Computed values

With optB88-vdW, we obtain for the (11-20) surface plane of rhombohedral BaSrCuGe [R3m] (d_slab = 10.8 Å) a vacuum work function of 2.8 eV.

Calculations on the (100) surface plane of tetragonal LaRuIrP2 [P4/nmm] (d_slab = 4.2 Å) with HSE06 yield a vacuum work function of 3.6 eV.

With LDA, we obtain for the (001) surface plane of tetragonal ZrNi2Ge3 [I4/mmm] (d_slab = 11.9 Å) a vacuum work function of 5.1 eV.

Calculations on the (101) surface of Zr5NiZn4 [P4/mmm] (9.6 Å film) with r2SCAN yield a vacuum work function of 3.9 eV.

Calculations on the (110) surface plane of tetragonal Ti3Mo2Pt [P4/mmm] (d_slab = 8.9 Å) with r2SCAN yield a vacuum work function of 4.4 eV.

Calculations on the (010) surface plane of orthorhombic V11Cr [Cmmm] (d_slab = 6.3 Å) with HSE06 yield a vacuum work function of 5.0 eV.

Calculations on the (100) surface plane of monoclinic Nb2Se [C2/m] (d_slab = 13.9 Å) with r2SCAN yield a vacuum work function of 3.9 eV.

Calculations on the (100) surface of Hf3Al2 [P42/mnm] (11.2 Å film) with HSE06 yield a vacuum work function of 3.8 eV.